Simulation summary

rev-vdW-DF2 predicts that tetragonal intermetallic Cr4Ru (I4/m) has a computed energy band gap of 0.00 eV.

r2SCAN-L predicts that LiCuIn4AsPS4 (Pmn21) (remark: doubtful: it includes the strain energy of another functional's geometry) has a LiCuIn4As2S4–LiCuIn4P2S4 mixing energy (Pmn21 endmembers as reference) of 1.627 meV per atom.

optPBE-vdW predicts that Mn substituting for Co (site 2 of 9) in Ru4IrCo9 (P3m1) (11.1% Mn) has a DOS within ~0.4 eV of EF of 1.201 states/eV per atom, a spin polarization near the Fermi level of -8.84 %, a M_tot per cell of 9.11 Bohr magnetons and a max. atomic spin moment ms of 1.604 Bohr magnetons.

HSE06+D3(BJ) gives a two-dimensional (2D) nanosheet of rhombohedral yttrium bromide (YBr3) (R-3) (2 layers) an electron affinity χ of 3.08 eV.

SevenNet-0 (machine-learned potential) gives a neutral Rh vacancy defect (Vac_Rh) (11-fold site) in hexagonal scandium rhodium arsenide (ScRh6As4) (P-6m2) (33-atom cell, from the pure elements) a defect formation enthalpy ΔHf of 0.64 eV.

AM05 gives tetragonal intermetallic AuAgIn (I4mm) a DOS within ~0.4 eV of EF of 0.325 states/eV per atom.

optB88-vdW gives a neutral Ta-on-W antisite (Ta_W) (next to 1 S and 5 Se) in monoclinic TaW3S3Se5 (Cm) (24-atom cell, from the pure elements) (remark: doubtful: it includes the strain energy of another functional's geometry) a defect formation enthalpy ΔHf of -0.69 eV.

DFT-r2SCAN gives monoclinic SnGe4O9 (C2) a lattice parameter a of 7.386 Å, a length of lattice vector b of 11.50 Å and a cell length c of 4.659 Å.

DFT-HSE06 predicts that Al7P3As3Sb (Imm2) has a computed largest Eg near the Fermi energy of 1.477 eV and a computed energy separation between the highest filled and lowest empty states of 1.477 eV.

DFT-r2SCAN predicts that Zr substituting for Nb (site 3 of 3) in CaNb3O8 (P1) (1 in 9) has a lattice parameter a of 3.931 Å, a length of lattice vector b of 6.857 Å, a cell length c of 6.975 Å, an average distance from the impurity site to the 6 nearest atoms of 2.116 Å and a ΔV/V (per-atom volumes) of 0.607 %.

DFT-PBEsol predicts that a (110)-cut slab of intermetallic LaYRuCu (about 7 Å thick, with Ag for the outermost Cu) has an average nearest-neighbor distance of 2.874 Å, a vertical distance between the top and bottom atoms of 5.361 Å and a shortest interatomic distance between a substituted site and the remainder of the film of 2.984 Å.

SevenNet-l3i5 (machine-learned potential) gives monoclinic tantalum niobium cobalt phosphide (Ta3NbCo4P4) (Pm) a formation energy from the elements of -0.87 eV atom⁻¹.